r2SCAN run on Σ3 (111)[1-10] symmetric tilt grain boundary in bcc W, pulled along its normal at 0 K with the lateral lattice held, 30-site bicrystal 4.5 Å across at its narrowest with boundaries 14 Å apart, 450 eV cutoff, strain counted from the clean bicrystal's length finished: distance between the W-W neighbours that the load stretches most (at the highest stress) = 3.84 Å, radius of the largest void, to the nearest nucleus (at the highest stress) = 2.6 Å, largest lateral slip between neighbouring atoms (at the highest stress) = 0.0 Å